DFT results

- iridium (Ir) (No. 225), (100) surface plane, Ir atom 1.81 Å beneath the top atom of a relaxed 1×1 slab, 15.4 Å thick, cleaved across a 1.92 Å interlayer gap: r2SCAN outward displacement from the bulk site 0.03 Å, lateral displacement from the bulk site 0.00 Å, Bader charge 0.08 e, shortest Ir-Ir distance 2.642 Å